Crystal & Symmetry & Case & Functional & Remark & Result \\
\hline
Ge2 Nb3 Sn2 Ti1 & P3m1, no. 156 & - & OFR2 & - & formation energy -0.20 eV atom⁻¹ \\
Ag5 O4 P1 Te1 & P4/nmm, no. 129 & - & MACE-MPA-0 (machine-learned potential) & - & formation energy -0.96 eV atom⁻¹ \\
Al3 O2 Y6 & I4/mmm, no. 139 & - & PBEsol & - & average volume per atom 22.7 Å³ per atom \\
SnGeSSe3 & P3m1 & +0.8% biaxial strain in the (0001) plane & HSE06+D3 & - & a-axis lattice constant 3.684 angstrom; unit-cell edge length c 24.83 angstrom; density 5.238 g/cm3; average nearest-neighbour interatomic distance 2.589 angstrom; shortest bond length from S to its first coordination sphere 2.493 angstrom; distance from S to its farthest first-shell neighbor 2.573 angstrom \\
Ga2 In2 P1 Sb3 & P3m1, no. 156 & - & HSE06 & - & average volume per atom 29.7 Å³ per atom \\
hexagonal CrSi$_{2}$ & - & - & PBEsol & - & minimum optical phonon frequency ω$_{min}$ at the Γ point (imaginary modes negative) 205.3 1/cm \\
Mn3 Rh4 V1 & Im$\bar{3}$m, no. 229 & - & PBEsol+DMFT & - & maximum PM-phase persistent d-shell moment 3.798 μB; largest equal-time local magnetic moment of any d shell 3.922 μB \\
Bi2 O6 Se1 & Ccce, no. 68 & - & PBEsol & - & m$_{e}$* 0.47 mₑ \\
Rh3 Ti1 Zr2 & Immm, no. 71 & +1.5% uniaxial strain along [001] & r2SCAN & - & N(E) within ~0.2 eV of E$_{F}$ 0.414 states/eV per atom; energy relative to the unstrained structure 1.849 meV/atom; uniaxial normal stress (compression negative) 2.518 GPa \\
C$_{8}$H$_{6}$I$_{2}$N$_{2}$ & Pca2$_{1}$, no. 29 & - & PET-MAD-S 1.6+D3(BJ) (machine-learned potential) & - & formation energy -0.02 eV atom⁻¹ \\
La2 Ni1 O6 Ti1 & R$\bar{3}$, no. 148 & - & HSE06 & not the ground state & total magnetic moment per atom 0.20 Bohr magnetons per atom \\
Co7 Nb3 Ni1 Ti1 & R3m, no. 160 & - & PET-OMat-S (machine-learned potential) & - & average volume per atom 12.6 Å³ per atom \\
Fe2Co2Pd3 & R3m & +0.8% biaxial strain in the (0001) plane & HSE06 & - & total magnetic moment per atom 1.65 Bohr magnetons per atom \\
Ag6 Ca1 Ge2 & P4/mmm, no. 123 & - & HSEsol+SOC & - & N(E) within ~0.2 eV of E$_{F}$ 0.210 states/eV per atom \\
PbSiAs2 & P3m1 & - & PBEsol & - & average volume per atom 26.8 Å³ per atom \\
RbBiCl6 & R-3m & on the lattice of CsBiCl6 & SCAN & - & computed VBM–CBM gap 0.93 eV \\